Calculated properties

formula; system; functional; r(Cl–Zr) for the newly formed bond, product [Å]
(-111) face of β-ZrF4; ligand transfer F* + SiHCl(CH3)2 → Cl* + SiHF(CH3)2, which hands Cl to a top Zr atom (originally bonded to 6 F), simulation cell with a 1.80 nm² cross-section parallel to the surface; r2SCAN+rVV10; 2.33